{"formula": "hafnium silicon selenide (HfSiSe)", "sg": "P4/nmm, tetragonal", "case": "carbon-on-selenium substitution, 1-in-16 doping, with -1% equibiaxial strain parallel to (001)", "xc": "GGA-PBEsol", "calculated energy separation between the highest filled and lowest empty states [eV]": 0.000}